{"formula": "Fe3TeO6", "sg": "R3", "xc": "PET-OMat-S (machine-learned potential)", "volume [Å³/atom]": 12}
{"formula": "La6ZnGeC2", "sg": "P4/mmm, no. 123", "xc": "PBE+D3", "volume [Å³/atom]": 27}
{"formula": "ordered Ge0.25Si0.75O2", "sg": "C2, no. 5", "case": "12 GPa", "xc": "SevenNet-l3i5 (machine-learned potential)", "remark": "without LO-TO splitting", "top optical phonon [cm-1]": 1096}
{"formula": "Ga2AlN3", "sg": "P3m1", "case": "at 3 GPa", "xc": "DFT (PBEsol)", "change in volume [%]": -1.484}
{"formula": "Sn2GeTe3", "sg": "P-3m1, no. 164", "case": "uniaxial [0001] strain of +2%", "xc": "DFT (PBE)", "lattice constant a [Å]": 4.386, "lattice constant c [Å]": 11.14, "density [g/cm³]": 6.200, "mean distance to the nearest neighbour [Å]": 3.114, "shortest distance from Te to its first shell of neighbours [Å]": 3.039, "longest distance from Te to its first shell of neighbours [Å]": 3.196}
{"formula": "SrGdCu10", "sg": "P6/mmm, no. 191", "xc": "DFT (PBE)", "energy of formation [eV/atom]": -0.1}
{"formula": "Li3NbS4", "sg": "P-43m, no. 215", "case": "ε_biax = +1.5% in the (001) plane", "xc": "DFT (PBEsol)", "density [g/cm³]": 1.798, "mean distance to the nearest neighbour [Å]": 2.365, "shortest distance from S to its first shell of neighbours [Å]": 2.266, "longest distance from S to its first shell of neighbours [Å]": 2.538, "strain normal to the (001) plane [%]": -0.132, "observed": "unstrained Li3NbS4 (rock salt): density = 2.92 g/cm³ (powder, mechanochemically prepared, may contain amorphous phase, gas pycnometry)"}
{"formula": "C", "sg": "Fd-3m", "case": "-1% biaxial strain in the (001) plane", "xc": "DFT (PBEsol)", "lowest optical phonon at the zone centre (negative if imaginary) [cm⁻¹]": 1324}